Computed values

Ga2 Mg2 S3 Te2 in P-3m1
functional: r2SCAN and r2SCAN+rVV10
electronic permittivity: 6.48
ionic permittivity: 5.71
refractive index: 2.55
birefringence: 0.186
reflectance below the gap: 0.190
electronic polarisability: 33.2 Å³ per formula unit